Formula  Space group  Method  Remark  E_f [eV/atom]  lab value
orthorhombic Ba₂PtCu  Amm2  PET-OMAD-S (machine-learned potential)  -  -0.36  -
tetragonal Au₈Ag  I4/mmm  HSE06  -  0.00  -
hexagonal Hf₅AlC₂  P6̄m2  PBEsol  -  -0.63  -
Pt16BiP  C2/m  HSE06  -  -0.05  -
trigonal Nb₆C  P3̄1m  r2SCAN  -  -0.04  -
tetragonal LaIrCoSi₂  I4̄m2  SCAN  doubtful: it includes the strain energy of another functional's geometry  -0.91  -
rhombohedral Sc₄IrNi₂Zn  R3̄m  PBEsol  -  -0.61  -
tetragonal Ti₅IrGa₂  I4/mmm  r2SCAN  -  -0.55  -
PbO2  I41/amd  RPA@r²SCAN  -  -0.86  PbO2 (tetragonal, P42/mnm): formation enthalpy = -277.4 kJ/mol, or -0.9584 eV/atom (298 K)
SrPbSCl2  P2/m  HSE06  doubtful: it includes the strain energy of another functional's geometry  -1.70  -
triclinic Ti₃Au₃Zn₃Al₂Ga  P1̄  optB88-vdW  doubtful: it includes the strain energy of another functional's geometry  -0.38  -
monoclinic Ca₄Zn₂N₂AsP  Pm  MACE-MPA-0+D3(BJ) (machine-learned potential)  -  -0.97  -
monoclinic Ta₅Ag₃  C2/m  WC  -  0.38  -
trigonal Y₂Pt₄PbGa  P3̄m1  SCAN  doubtful: it includes the strain energy of another functional's geometry  -1.07  -
tetragonal Sc₂PtAl₄Pb₂  I4/mmm  PBEsol  -  -0.51  -
hexagonal TaHg₃  P6̄m2  HSE06  -  0.25  -
hexagonal CuCNSe  P6₃mc  SevenNet-0 (machine-learned potential)  -  0.18  -
monoclinic Mg₃InHf₄Co₆  Pm  PET-OMat-S (machine-learned potential)  -  -0.10  -
tetragonal CuAl₃P₂S₂  P4̄m2  MS2  doubtful: it includes the strain energy of another functional's geometry  -0.80  -
monoclinic HgPbZn₂Te₄  C2/m  SG4  -  -0.17  -
tetragonal ReNi₅Al  P4/mmm  PBEsol  -  -0.02  -
trigonal TaTi₂Si₃C₆  P3m1  r²SCAN+rVV10  doubtful: it includes the strain energy of another functional's geometry  -0.14  -
cubic V₆RuCo  Pm3̄  MS1  doubtful: it includes the strain energy of another functional's geometry  -0.25  -
tetragonal CuHg₂AlSe₄  I4̄2m  PET-OMat-S (machine-learned potential)  -  -0.40  -
orthorhombic TiNiSi₂  Pmn2₁  SCAN  doubtful: it includes the strain energy of another functional's geometry  -0.55  -
YO2  I41/amd  PBEsol  -  -2.53  -
orthorhombic TaNb₂Cr₄Mo  Pmmm  r2SCAN  -  0.27  -
monoclinic Ag₆Cu₃AlIn₂  C2/m  r2SCAN  -  0.02  -
orthorhombic Ni₃CuAl₄  Pmmm  r2SCAN  -  -0.59  -
hexagonal Zr₄SnC₂Se  P6̄m2  RPA@r²SCAN  -  -1.14  -
Ti6CrAl5  P2/m  r2SCAN  -  -0.33  -
orthorhombic Ti₅Ga  Cmmm  MACE-MPA-0 (machine-learned potential)  -  -0.20  -